{"formula": "TiSi", "sg": "Cmmm", "xc": "DFT-PBE", "remark": "without LO-TO splitting", "highest phonon wavenumber at q = 0 (without LO–TO splitting) [cm-1]": 355}
{"formula": "B2 AlRu", "sg": "Pm-3m", "xc": "SevenNet-l3i5 (machine-learned potential)", "polycrystalline longitudinal elastic wave velocity vl [km s⁻¹]": 6.129, "polycrystalline transverse sound velocity [km s⁻¹]": 2.871, "Debye characteristic temperature from elastic data [K]": 403.4}
{"formula": "Bi3ZnN", "sg": "Pm-3m", "xc": "PET-OMat-S (machine-learned potential)", "c11 [GPa]": 126.3, "c12 [GPa]": 34.09, "c44 [GPa]": -12.16}
{"formula": "O₄SiSn", "sg": "P2₁", "xc": "SCAN", "remark": "doubtful: it includes the strain energy of another functional's geometry", "enthalpy of formation [eV/atom]": -2.26}